{"compound": "Nb4CN2", "space_group": "I-4m2, #119", "method": "HSE06", "heat of formation [eV/atom]": -0.95}
{"compound": "LaMnSbO6", "space_group": "P312", "method": "r2SCAN+rVV10", "maximum local spin moment [μB]": 2.640}
{"compound": "Sr3AlO", "space_group": "Pm-3m, #221", "method": "r²SCAN", "DOS near EF (about ±0.4 eV) [states/eV per atom]": 0.658}
{"compound": "FeCo2AlC", "space_group": "P4/mmm, #123", "system": "biaxially strained by +2% in the (100) plane", "method": "PBEsol", "DOS near EF (about ±0.2 eV) [states/eV per atom]": 0.638, "near-EF spin polarization [%]": -29.67, "maximum local spin moment [μB]": 0.541, "strain energy per atom [meV per atom]": 13.39, "direction-averaged in-plane stress σip (positive for tension) [GPa]": 10.35}
{"compound": "Al2Ga2P2NSb", "space_group": "Pmm2, #25", "method": "PBEsol", "remark": "without LO-TO splitting", "ω_max(Γ) [cm-1]": 517}
{"compound": "Al2AsP", "space_group": "C222", "method": "r²SCAN", "heat of formation [eV/atom]": -0.69}
{"compound": "tantalum disilicide (TaSi2)", "space_group": "Cmcm, #63", "method": "r²SCAN", "density ρ [g/cm^3]": 8.795, "mean nearest-neighbour distance [Å]": 2.514, "a [Å]": 3.536, "b lattice parameter [Å]": 14.24, "lattice constant c [Å]": 3.558, "⟨d⟩ from the Ta site to its 10 NNs [Å]": 2.707, "experiment": "TaSi2 (C40, P6222): density 9.1 g/cm³"}
{"compound": "GaAl2As3", "space_group": "I-4m2", "system": "-1% uniaxial strain along [001]", "method": "HSE06", "theoretical lowest direct bandgap [eV]": 2.057}